Simulation summary

Within transition-state theory on HSE06-D3(BJ)//r²SCAN+rVV10, the reaction O-H* + Zr(NMe2)4 → O-Zr(NMe2)3* + HNMe2 (Zr(NMe2)4 = tetrakis(dimethylamido)zirconium) at a full inhibitor layer of acetic acid (bound by AcOH + OH* → C2H3O2* + H2O; 3.4 per nm²), less one molecule per cell, on non-crystalline SiO2 with 4.1 surface OH groups per square nanometer (in-plane cell area 1.45 nm², pressure of the gas 10 Pa) (remark: not checked against measurements; from a constrained structure, not a true saddle; one patch of a glass that a learned potential made; the slab has a lower form; with estimated vibrations) is found to have an Arrhenius activation energy of the reaction from the adsorbed state at 250 °C of 0.04 eV, a log10 of the first-order rate constant for reaction of the adsorbed species, in s⁻¹, at 250 °C of 12.7, a common logarithm of the rate coefficient for the reverse process (per second) at 250 °C of 0.0 and a log10 of the reaction probability at 250 °C of -1.8.
gaseous SnF4(PMe3) (name: tetrafluoro(trimethylphosphine)tin) was studied in ωB97M-V//ωB97X-D3(BJ) (remark: not checked against measurements), where its VIE equals 10.53 eV, its adiabatic ionisation potential (AIP) equals 8.97 eV, its electron affinity E(optimized neutral) − E(optimized anion) equals 1.32 eV and its anion vertical electron detachment energy (VEDE) equals 2.75 eV.
a 4-layer stack of MoSe2 in AbA BcB CbC BcB stacking (sites lettered from the bottom, anions in capitals) was studied in r²SCAN+rVV10 (remark: not checked against measurements), where its energy of the valence band top at the Gamma point measured from the vacuum level above equals -5.256 eV, its layer 1 contribution to the VBM (layers counted from the bottom) equals 8 %, its layer 2 contribution to the VBM (layers counted from the bottom) equals 40 %, its layer 3 contribution to the VBM (layers counted from the bottom) equals 42 %, its layer 4 contribution to the VBM (layers counted from the bottom) equals 10 % and its conduction band minimum at 0.56 of the way along Γ–K relative to the top vacuum level equals -4.136 eV.
Within PBEsol on rescaled r²SCAN geometries, a free-standing [2-1-10] nanowire (d = 0.47 nm) of dipalladium silicide in No. 189 (Pd5Si3 per period, 8 atoms in total) (remark: partly reconstructed from the ideal cut; functionals differ widely on its moments; another spin state competes) is found to have a largest local magnetic moment on any atom of 0.00 μB.
Within RPBE, gallium monoarsenide in No. 216 (under (111)[-1-12] shear, all other stress components relaxed) (remark: not checked against measurements) is found to have a γ_eng at τ_peak of 28 %.
Within RPBE + a Boltzmann size-effect model, Ta2Si in I4/mcm (averaged over orientations, single crystal with fully diffuse surfaces) (remark: not checked against measurements; its bulk resistivity comes from a calculation that missed its lab check) is found to have a resistivity of a 5 nm wide square wire at 295 K of 75.1 uOhm cm, a resistivity of a 10 nm wide square wire at 295 K of 57.3 uOhm cm, a resistivity of a 20 nm wide square wire at 295 K of 48.5 uOhm cm and a resistivity of a 50 nm wide square wire at 295 K of 43.6 uOhm cm.
Within PBEsol, La-substituted wurtzite Al0.67Sc0.33N (8.33% cation-site substitution) ((0001) film under 0% biaxial strain, one quasirandom Al28Sc16La4N48 supercell, lowest of the unconstrained polarization-reversal paths found, 48 f.u. reversed) (remark: not checked against measurements) is found to have a ferroelectric switching barrier of 58.2 meV per formula unit.
Within HSE06, Ce-doped polar orthorhombic HfO2 (Pca2₁) with Ce on 3.12% of cation sites (zero external stress, random alloy modelled by one Hf31CeO64 SQS) (remark: not checked against measurements) is found to have a lattice parameter a of 5.255 Å, a cell parameter b of 5.047 Å and a lattice parameter c of 5.075 Å.
Within optB88-vdW//rev-vdW-DF2, the reaction dmap* → CH3N(CH2)CH2CH(CH3)O* + H* on Ni(111) (dmap: 1-dimethylamino-2-propoxide) (remark: not checked against measurements) is found to have a reaction energy at infinite separation of the adsorbed species of 0.13 eV.
An In atom (bonded to 6 O; 3.40 Å from the defect) at an O vacancy (charge 0; the missing O was bonded to 2 In and 1 Ga; nearest metals In at 1.5 Å, In at 1.6 Å, Ga at 2.9 Å, Ga at 3.1 Å and In at 3.4 Å) in amorphous In-Ga-Zn-O (In:Ga:Zn = 3:1:2) was studied in r2SCAN (remark: not checked against measurements; a learned potential made the glass; it may ionize in a larger cell; includes a lasting rearrangement of the glass; with the core hole its sign may differ), where its initial-state In 1s core-level shift (CLS) from the mean In binding energy in the defect-free film equals -0.10 eV and its initial-state indium 1s core-electron binding energy minus that of the same atom without the defect equals -0.28 eV.
indium on the hafnium site near the interface of a-HfO2 on a-InGaZn4O7 (at a depth of 0.7 Å in amorphous HfO2 from interface 1, 5-fold coordinated by O) was studied in HSE06 (remark: one site in one model; a metastable level; this method missed its lab check; includes rebonding), where its 1D configuration coordinate offset ΔQ, charge states 0/-1 equals 9.3 amu^½ Å.
A complex of Al replacing Si and C replacing N (AlSi–CN) in beta-trisilicon tetranitride in No. 176 (charge +1, spin 1/2, on the N site with 3 Si at a mean 1.73 Å, about C1 symmetry, nucleus: Al with 3 N at 1.78 to 1.79 Å and 1 C at 2.26 Å, part of the defect, 2.26 Å from the atom with the most spin) was studied in HSE06, where its e²qQ/h of ²⁷Al equals 22.3 MHz, its asymmetry of the EFG tensor equals 0.19, its Voronoi atomic spin population ρ equals 0.065 electrons, its site-projected net spin of s character (PAW sphere) equals 0.002 electrons, its atomic p spin population ρp (PAW sphere) equals 0.019 electrons and its d-orbital spin population in the atom's PAW sphere equals 0.014 electrons.
polar orthorhombic (Pca21) Hf0.5Zr0.5O2 with Y on 6.25% of the cation sites and compensating vacancies on 1.56% of the O sites (clamped to the polar phase's (001) plane at +2% biaxial strain, in its own lowest orientation, one quasi-random Hf15Zr15Y2O63 cell) was studied in HSE06 on r²SCAN+rVV10 geometries (remark: not checked against measurements), where its highest occupied energy level vs. that of the ferroelectric Pca2_1 film, aligned on the anions equals -0.02 eV and its conduction-band offset relative to the polar Pca21 film (anion-aligned) equals 0.05 eV.
Within DD-PBE0 on HSE06 geometries, Fe on Sn's site in rutile SnO2 in P42/mnm (charge +1, spin 3/2, about D2h symmetry, nucleus: Sn with 6 O at 2.05 to 2.15 Å, 3.72 Å from the atom with the most spin, mean of 4 alike) (remark: the ground state is unsure; the isotropic part lacks core polarization) is found to have an isotropic component of the tin-119 hyperfine tensor of -30.3 MHz and an A_dip(¹¹⁹Sn) (A∥ = A_iso + 2A_dip) of -0.77 MHz.
defective SrTiO3 in the perovskite structure with 1 O vacancy and 1 Ti-site Mg per 8 f.u. (lowest-energy configuration found, zero stress, space group P1, pseudocubic axes with a ≤ b ≤ c) was studied in PBEsol (remark: not checked against measurements; omits the quantum motion that keeps real SrTiO3 non-polar; includes local shifts around the defects), where its polar displacement parallel to a averaged over titanium sites equals 0.012 Å, its polar displacement parallel to b averaged over titanium sites equals 0.027 Å and its polar displacement parallel to c averaged over titanium sites equals 0.003 Å.
gaseous BF3 (name: boron trifluoride) was studied in r²SCAN-D4//ωB97X-D3(BJ), where its adiabatic ionisation potential (AIP) equals 14.80 eV.
Within r²SCAN ΔSCF on r²SCAN+rVV10 geometries, a C atom (bonded to 3 H and C; one of 3 alike) of intact adsorbed GaEt3 on OH-terminated m-HfO2(-111) (terminal OH: 2.3 nm⁻², bridging OH: 2.3 nm⁻²) (at a coverage of 0.76/nm²) (remark: its lab check passed, but had no case like this) is found to have a BE(C 1s) relative to E_vac of the surface prior to adsorption (single-line experimental calibration) of 289.44 eV.
Within B3LYP-D4/C-PCM with no outer waters, aqueous [BF(OH)2] (trigonal planar, singlet) is found to have an O–H bond length of the H with the most positive partial charge of 0.970 Å, a zero-point vibrational energy of 93.6 kJ mol⁻¹ and a B coordination number of 3.
the gas-phase dissociation Nb(NtBu)Cl2 → NbCl2 + NtBu was studied in ωB97M-V//ωB97X-D3(BJ) (remark: not checked against measurements), where its bond strength (BDE, 0 K) equals 5.26 eV.
Within HSE06 on r²SCAN geometries, a Zn atom (bonded to 4 O; 2.44 Å from the defect) at interstitial H (charge -1; as a hydroxyl; nearest metals Zn at 2.4 Å, Ga at 2.6 Å, In at 2.6 Å, In at 2.7 Å and Ga at 2.9 Å) in underdense amorphous InGaZnO4 of density 5.24 g/cm³ (remark: such values missed their lab check; a learned potential made the glass; metals trap two of the electrons, and in HSE06 such forms are almost never as stable as charge +1) is found to have a ⁶⁷Zn NMR quadrupolar coupling parameter C_Q of 13.0 MHz.
Interstitial C in h-BN in P63/mmc was studied in r²SCAN+rVV10 with HSE06 band edges (remark: a lower state may be missing; the host's gap may be too narrow), where its (+1/0) charge transition level above the VBM equals 1.83 eV, its (+1/0) charge transition level below the CBM equals 3.69 eV, its (0/-1) charge transition level above the VBM equals 2.18 eV, its (0/-1) charge transition level below the CBM equals 3.33 eV, its (-1/-2) charge transition level above the VBM equals 3.93 eV and its (-1/-2) charge transition level below the CBM equals 1.59 eV.
Within rev-vdW-DF2, the Langmuir–Hinshelwood reaction NH2* + O* → NH* + OH* on the Si termination of IrSi(011) (axis convention b < a < c) is found to have a N–H distance in the transition state, breaking bond of 1.30 Å, a d(H–O) at the transition state for the incipient bond of 1.24 Å, an absolute value of the transition-state imaginary frequency, frozen slab of 1128 cm-1, a net Bader charge on the adsorbate in the activated complex of -1.89 e and a ZPE(TS) − ZPE(reactant state) of -0.08 eV.
A C atom (bonded to H and 2 C, and to Si of the surface) of intact adsorbed CoCp(CO)2 on clean NiSi(010) slab (Miller indices referred to the Pnma cell with b shortest) (at a coverage of 0.89/nm²) was studied in r²SCAN ΔSCF on r²SCAN+rVV10 geometries (remark: not checked against measurements; the thin slab distorts; the surface is metastable, as it has a lower form; partly dissociated, with a bond stretched by over 18%; a bond of the surface opens), where its core-level C 1s binding-energy shift (relative to C bonded to H, 2 C and Co in gaseous CoCp(CO)2, after adding the adsorbate-free surface's work function) equals -1.93 eV, its initial-state part of the C 1s shift (relative to C bonded to H, 2 C and Co in gaseous CoCp(CO)2, after adding the adsorbate-free surface's work function) equals 0.34 eV and its final-state (screening) part of the C 1s shift (relative to C bonded to H, 2 C and Co in gaseous CoCp(CO)2, after adding the adsorbate-free surface's work function) equals -2.27 eV.
La replacing Hf (LaHf) in hafnium zirconate in No. 4 (atomically ordered alloy) was studied in r2SCAN, where its net atomic charge of La from Bader analysis, defect charge state +1 equals 2.17 e and its net atomic charge of La from Bader analysis, defect charge state -1 equals 2.14 e.